Computed values

ScCd (Pm-3m) (at the lattice parameters of AuCd) was studied in AM05, where its density of states within about 0.2 eV of the Fermi energy equals 1.182 states/eV per atom and its mean magnitude of the group velocity on the Fermi surface equals 2.873 10⁵ m/s.
HfZr (Cmmm) was studied in PBE+rVV10L, where its density of states within about 0.2 eV of the Fermi energy equals 1.603 states/eV per atom.
Within SCAN, L10 ZnPt is found to have a density of states within about 0.2 eV of the Fermi energy of 0.207 states/eV per atom and a mean magnitude of the group velocity on the Fermi surface of 12.71 10⁵ m/s.
Within RPBE, ZrTi3NbN5 (I4mm) is found to have a density of states within about 0.2 eV of the Fermi energy of 0.408 states/eV per atom.
Within WC, KBiO₂ (P6₃/mmc) (remark: doubtful) is found to have a density of states within about 0.2 eV of the Fermi energy of 0.073 states/eV per atom.
Within GGA-PBEsol, TaNb3C4 (Cmmm) is found to have a density of states within about 0.2 eV of the Fermi energy of 0.346 states/eV per atom.
Within GGA-PBEsol, TaGe (F-43m) is found to have a density of states within about 0.2 eV of the Fermi energy of 0.822 states/eV per atom, a mean magnitude of the group velocity on the Fermi surface of 3.844 10⁵ m/s, an elastic stiffness constant C11 of 99.56 GPa, an elastic stiffness constant C12 of 90.72 GPa and an elastic stiffness constant C44 of -16.93 GPa.
Within PBE+SOC, Ti₂W₃ (C2/m) is found to have a density of states within about 0.2 eV of the Fermi energy of 1.066 states/eV per atom.